DFT results

formula & space group & case & method & result \\
\hline
awaruite (Ni$_3$Fe) & - & (111) facet, 8.2 Å thick layer & PBE & mean distance to the nearest neighbour 2.451 Å; distance between the film's outermost nuclei 6.077 Å; shortest distance between two atoms 2.431 Å \\
BiSbO4 & Cmmm & (010) surface, 3.7 Å film & PBE & mean distance to the nearest neighbour 2.107 Å; distance between the film's outermost nuclei 2.564 Å; shortest distance between two atoms 2.068 Å \\
MnCoAs(100) surface & Pmm2 & 12.4 Å thick layer & PBEsol & mean distance to the nearest neighbour 2.337 Å; distance between the film's outermost nuclei 10.87 Å; shortest distance between two atoms 2.257 Å \\
W & - & slab cut parallel to the (110) plane, approximately 11 Å thick, with Fe on the outermost W sites & PBE & mean distance to the nearest neighbour 2.560 Å; height between the outermost atoms 8.385 Å; distance from a replaced site to the nearest atom of the rest of the film 2.510 Å \\
SnPtS$_2$Se$_2$ & Pm & 2D slab, 3 ML & PBE+D3(BJ) & mean distance to the nearest neighbour 2.479 Å; height between the outermost atoms 13.72 Å; mean spacing of the layers 5.397 Å \\
HfSe & - & slab cut parallel to the (11-20) plane, approximately 9 Å thick, with O on the outermost Se sites & PBEsol & mean distance to the nearest neighbour 2.389 Å; height between the outermost atoms 8.571 Å; distance from a replaced site to the nearest atom of the rest of the film 1.980 Å \\
In$_2$GaAl$_3$N$_6$(10-10) surface & P31m & 4.9 Å thick layer & PBE & mean distance to the nearest neighbour 1.901 Å; distance between the film's outermost nuclei 3.287 Å; shortest distance between two atoms 1.818 Å \\
Y$_2$Sc$_3$N$_5$(110) surface & I4/mmm & 7.0 Å thick layer & PBEsol & mean distance to the nearest neighbour 2.219 Å; distance between the film's outermost nuclei 4.799 Å; shortest distance between two atoms 2.136 Å \\